monoclinic ScTi<sub>2</sub>NbN<sub>4</sub> (#10) | r2SCAN meta-GGA | Im ε<sub>inter</sub> at ħω = 0.5 eV: 63 | Im ε<sub>inter</sub> at ħω = 0.75 eV: 40 | Im ε<sub>inter</sub> at ħω = 1 eV: 16 | Im ε<sub>inter</sub> at ħω = 1.25 eV: 9.4 | Im ε<sub>inter</sub> at ħω = 1.5 eV: 5.2 | Im ε<sub>inter</sub> at ħω = 2 eV: 2.8
trigonal AgSnNb<sub>2</sub>S<sub>4</sub> (#164) | r2SCAN meta-GGA | Im ε<sub>inter</sub> at ħω = 0.5 eV: 5.5 | Im ε<sub>inter</sub> at ħω = 0.75 eV: 3.9 | Im ε<sub>inter</sub> at ħω = 1 eV: 8.2 | Im ε<sub>inter</sub> at ħω = 1.25 eV: 13 | Im ε<sub>inter</sub> at ħω = 1.5 eV: 12 | Im ε<sub>inter</sub> at ħω = 2 eV: 10